Calculated properties

Calculations on Mg2Hg2PbGe3As8 (space group C2, monoclinic) with r2SCAN yield an excess enthalpy over a mechanical mixture of I-4 MgHgPb2As4 and I-4 MgHgGe2As4 of 10.88 meV per atom.
With r2SCAN, we obtain for Pb substituting for Al (site 5 of 5) in Ag3Al5 (space group P4mm) (1 in 20) an energy of substitution of 1.48 eV.